Simulation summary

Q: What does rev-vdW-DF2 give for Zr2TiCrS8 (P-3m1)?
A: The net magnetic moment μ is 0.18 μB per atom.

Q: What does r²SCAN give for Ni8Zn (I4/mmm)?
A: The net magnetic moment μ is 0.52 μB per atom.

Task: estimate the LDA result for FePd3Ni4 (Immm).
Answer: net magnetic moment μ 0.84 μB per atom

Task: estimate the vdW-DF-cx result for MnRu2PtNi4 (P4/mmm).
Answer: net magnetic moment μ 0.21 μB per atom

Task: estimate the LDA result for ordered CrZr0.5Ti0.5N2 (C2/m) (spins 120° spiral).
Answer: net magnetic moment μ 0.00 μB per atom

Task: estimate the r²SCANh result for RbCrVCl6 (P-31c) (+1.5% biaxial strain in the (0001) plane).
Answer: net magnetic moment μ 0.67 μB per atom

Q: What does vdW-DF2 give for RhMnNi2Se8 (C2/m) (remark: not the ground state)?
A: The net magnetic moment μ is 0.21 μB per atom.

Q: What does r²SCAN give for PdNi (Cmcm) (spins alternating (100) planes)?
A: The net magnetic moment μ is 0.00 μB per atom.

Q: What does PBEsol give for MnNi2In3 (P4/mmm)?
A: The net magnetic moment μ is 0.00 μB per atom.

Task: estimate the r²SCAN+SOC result for Co2O (Pnnm) (on the lattice of Co2N).
Answer: net magnetic moment μ 1.35 μB per atom

Q: What does PBEsol give for Cr2TiNbN4 (P2/m) (spins parallel)?
A: The net magnetic moment μ is 0.45 μB per atom.

Q: What does r²SCAN give for La2NiO4 (I4/mmm)?
A: The net magnetic moment μ is 0.28 μB per atom.